Calculated properties

## baddeleyite (zirconia), Mg_Zr defect, defects of charge -2 at 1×10²⁰ cm⁻³, no scattering by free electrons or holes, mean over crystal directions
HSE06 (partly with r2SCAN force constants) + T-matrix and Boltzmann transport results
remark: the same calculation in r2SCAN missed its lab check on dopants that give free carriers; the defect's scattering is probably a little low; the host's anharmonic force constants fit less well than usual
phonon thermal conductivity k_ph at 300 K for a Casimir length of 20 nm: 4.60 W/m·K
phonon thermal conductivity k_ph at 300 K for a Casimir length of 100 nm: 6.60 W/m·K
phonon thermal conductivity k_ph at 300 K for a Casimir length of 1000 nm: 8.73 W/m·K

## gas-phase reaction Ti(OMe)3(OtBu) → Ti(OH)(OMe)3 + Me2C=CH2
PBE0-D3(BJ) results
remark: not checked against measurements
ΔrH(298 K): 79.3 kJ mol⁻¹
ΔS(298 K, 1 bar) for the reaction: 188 J/(mol K)

## clean TiN(100) slab, C atom (bonded to H and 2 C, and to Ti of the surface; C-C 1.36 to 1.48 Å, C-surface Ti 2.74 Å; one of 2 alike) of intact adsorbed pyridine, adsorbed at a surface density of 0.86 × 10¹⁴ per cm²
r2SCAN ΔSCF on r2SCAN+rVV10 geometries results
remark: not checked against measurements
core-level C 1s binding-energy shift (relative to C bonded to H and 2 C in gaseous pyridine, 1.39 and 1.39 Å from its heavy neighbours, after adding the adsorbate-free surface's work function): -3.53 eV
initial-state part of the C 1s shift (relative to C bonded to H and 2 C in gaseous pyridine, 1.39 and 1.39 Å from its heavy neighbours, after adding the adsorbate-free surface's work function): -0.79 eV
final-state (screening) part of the C 1s shift (relative to C bonded to H and 2 C in gaseous pyridine, 1.39 and 1.39 Å from its heavy neighbours, after adding the adsorbate-free surface's work function): -2.74 eV

## dissociation of adsorbed CH2CC into CHCC* and H* on Al-terminated RuAl(100)
RPBE//rev-vdW-DF2 results
forward activation barrier from the adsorbed reactant: 1.41 eV

## amorphous Al2O3 with 7.2 OH per nm², reaction MoCl5 → MoCl4* + Cl* at a full inhibitor layer of methanesulfonic acid (bound by MeSO3H + OH* → CH3SO3* + H2O; 3.6 per nm²), less one molecule per cell,, 1.11 nm² cell
r2SCAN+rVV10 results
remark: an unconfirmed saddle; one patch of a glass that a learned potential made; the slab has a lower form
length of the reacting Mo–O bond in the transition-state structure: 1.97 Å
length of the reacting Cl–Al bond in the transition-state structure: 2.54 Å
length of the reacting Mo–Cl bond in the transition-state structure: 2.54 Å
length of the reacting O–Al bond in the transition-state structure: 1.88 Å

## amorphous InGaZnO4, Zn atom (bonded to 4 O; 3.81 Å from the defect) at an O vacancy holding one H (charge -1; as H on metal; the missing O was bonded to 1 In, 1 Ga and 1 Zn; nearest metals In at 1.5 Å, Ga at 1.6 Å, Ga at 2.6 Å, Ga at 3.5 Å and Ga at 3.6 Å)
DFT (r2SCAN) results
remark: such values missed their lab check; a learned potential made the glass; the structure isn't a minimum in HSE06; metals trap two of the electrons, and in HSE06 such forms are almost never as stable as charge +1
C_Q (e²qQ/h) of ⁶⁷Zn: -27.8 MHz
EFG asymmetry parameter η: 0.24

## gaseous InH2(NH3), name: amminedihydridoindium
PBE0-D3(BJ)//ωB97X-D3(BJ) results
remark: not checked against measurements
VIE: 6.55 eV
adiabatic ionization energy: 5.62 eV
vertical electron affinity (VEA): 0.27 eV
adiabatic electron affinity (AEA) with the anion as a loose complex of fragments: 0.98 eV
vertical detachment energy (VDE) of the anion as a loosely bound fragment complex: 1.82 eV

## gaseous SbF2Cl, name: chlorodifluoroantimony
ωB97M-V without VV10//ωB97X-D3(BJ) results
μ: 3.34 D

## CuAu-ordered GaAlAs2 (space group P-4m2), Sc_Ga defect, atomically ordered alloy
hybrid DFT (HSE06) results
Sc–As nearest-neighbour bond length for charge 0: 2.60 Å
Sc off-site displacement, q = 0: 0.03 Å

## interstitial Li in a bond-switching model of normal-density amorphous SiO2, q = +1 e, averaged over the simulation cells
HSE06 on r2SCAN geometries results
remark: not checked against measurements; the glass is a bond-switching model
E_m (10 Å, from lowest-energy site): 0.64 eV

## CH3CH2CH3 adsorbed on Mo/Si-terminated tetragonal MoSi2(110)
detailed balance with unit sticking on rev-vdW-DF2 results
remark: this method missed its lab check on binding energies
log10 of the desorption rate constant in s⁻¹ at 200 °C: 10.4
log10 of the desorption rate constant in s⁻¹ at 300 °C: 11.2
log10 of the desorption rate constant in s⁻¹ at 400 °C: 11.7

## single Ru adatom on the Mo(110) surface alloy with 25 at.% Ge in the outermost layer
transition-state theory on RPBE with r2SCAN+rVV10's prefactor results
remark: not checked against measurements; the added element's arrangement is assumed; the prefactor is assumed, and may be tenfold off
single-path rate of place exchange between adatom and surface atom at 25 °C: 120000 s⁻¹
single-path rate of place exchange between adatom and surface atom at 100 °C: 3.2e+06 s⁻¹
single-path rate of place exchange between adatom and surface atom at 250 °C: 1.4e+08 s⁻¹
single-path rate of place exchange between adatom and surface atom at 400 °C: 1.1e+09 s⁻¹

## β-phase Si3N4(0001) with 6.0 OH and 6.0 NH per square nanometre and SiF4 adsorbed on it, non-dissociative adsorption, θ = 0.67 nm⁻²
ωB97M-V//r2SCAN+rVV10 results
remark: not checked against measurements; the surface is metastable, as it has a lower form
adsorption energy, negative when adsorption is favourable: -0.38 eV

## gas-phase reaction [Zn(NEt2)2]2 → 2 Zn(NEt2)2
ωB97M-V//PBE0-D3(BJ) results
remark: not checked against measurements
ΔH_298K of dissociation: 143.5 kJ mol⁻¹
reaction free energy at 298 K and 1 bar: 79 kJ mol⁻¹
reaction free energy at 500 K and 1 bar: 36 kJ mol⁻¹
reaction free energy at 700 K and 1 bar: -6 kJ mol⁻¹

## methylated a-SiO2 (SiOCH model) with 2.8 Si-CH3 and 1.4 OH per nm², tetrakis(dimethylamido)hafnium adsorbed on a full inhibitor layer of butylphosphonic acid (bound by BuPO3H2 + OH* → PC4H10O3* + H2O; 0.7 per nm²), A = 1.45 nm² per cell
transition-state theory on ωB97M-V//r2SCAN+rVV10 results
remark: not checked against measurements; one patch of a glass that a learned potential made; the slab may have a lower form; with estimated vibrations
Arrhenius desorption activation energy of the intact molecule at 250 °C: 0.77 eV
lg(k_des/s⁻¹), molecular desorption, T = 150 °C: 9.9
lg(k_des/s⁻¹), molecular desorption, T = 250 °C: 11.7
lg(k_des/s⁻¹), molecular desorption, T = 350 °C: 12.9

## gas-phase reaction Hf(NMe2)3(OPh) → Hf(NMe2)3 + OPh
a collision-limit estimate on r2SCAN-D4//PBE0-D3(BJ) results
remark: not checked against measurements
log10 k_∞ (s⁻¹), upper bound, 200 °C: -28.0
log10 k_∞ (s⁻¹), upper bound, 300 °C: -19.7
log10 k_∞ (s⁻¹), upper bound, 400 °C: -13.9

## aqueous [VOCl2(H2O)3]⁺, distorted octahedral, singlet
ωB97M-V/SMD//B3LYP-D4 with no outer waters results
energy of the highest occupied molecular orbital: -11.089 eV
E_LUMO (possibly a diffuse state): -2.640 eV
solvation free energy (continuum model): -366.7 kJ mol⁻¹
dipole moment in the center-of-mass frame: 14.87 D

## substoichiometric polar Pca2_1 HfO2 with uncompensated oxygen vacancies occupying 3.12% of the O sublattice, (001) film at 0% biaxial strain, Hf32O62 cell, uniform polarization reversal with the polar and spacer layers swapping roles
DFT (LDA) results
remark: not checked against measurements
ferroelectric switching barrier: 80.3 meV per formula unit
ΔE(reversed − initial), same dopant site occupancy: 11.8 meV per formula unit
c-axis spontaneous polarization, half the polarization change on switching: 57.8 μC/cm²

## transition state in the aqueous oxidation of the Si-Sn bond of SiH3-SnH3 (a cluster model of SiGeSn) by peracetic acid, 3 further explicit waters, etchant at 1 mol/L, one-step oxidation; at this point: Si-O forms, Sn-O forms, Si-Sn breaks, O-O breaks and 2 H transfers
ωB97M-V/SMD//B3LYP-D4 results
Si-Sn WBO (bond to leaving group): 0.76
intrinsic atomic orbital partial charge on the central silicon atom: 0.57 e
q_IAO(leaving Sn): 0.42 e
Wiberg bond order of the Si–O bond being formed: 0.41

## ruthenium (space group P63/mmc), Ag solute atom at the (0001) surface, dense-packed B step with triangular microfacets, non-reconstructed (01-19) vicinal with an A-B-A-B step sequence and 10.5 Å mean step spacing, step-bound Ag_ad, one every 8.1 Å of step
DFT-PBEsol results
z − z(unrelaxed step edge): 0.10 Å
in-plane offset Δx from the unrelaxed step edge in the step-down direction: 2.37 Å
d_min(Ag-Ru): 2.73 Å

## wurtzite GaN with 33.3% Zn and 16.7% Ta on the cation sublattice, 0 GPa, one Ga24Zn16Ta8N48 quasirandom supercell, spatially uniform +P to −P switching through P6_3/mmc
DFT (LDA) results
remark: the same calculation in r2SCAN+rVV10 missed its lab check; real films switch at far lower fields
ideal coercive field from the steepest point of the switching energy profile, forward: 16.3 MV/cm
E_c,int from the path's maximum slope, backward direction: 19.7 MV/cm

## 2×1-reconstructed Si(100) with both atoms of each dimer terminated by one H apiece, reaction MoCp2H2 → MoH(C5H5)2* + H* (opening one of the surface's Si-Si bonds; MoCp2H2 = bis(cyclopentadienyl)dihydridomolybdenum), A = 1.18 nm² per cell
HSE06-D3(BJ)//r2SCAN+rVV10 results
remark: not checked against measurements
E(adsorbed products) − E(separated reactants): -0.71 eV

## bare Pt(111) surface, one impact of a neutral 4 eV Xe atom, snapshot at maximum force on the projectile, 45° off normal, 0 K slab, initial line of flight 1.84 and 1.91 Å from two outermost-layer Pt atoms
RPBE on r2SCAN geometries results
remark: not checked against measurements; one trajectory, not a mean
PE vs. resting slab + distant projectile: 2.14 eV

## CH3CHCH on Ni-terminated δ-Ni2Si(100), indexed with b < a < c
r2SCAN+rVV10//rev-vdW-DF2 results
remark: the same calculation in rev-vdW-DF2 missed its lab check
energy of formation from CH4(g) and H2(g): 2.37 eV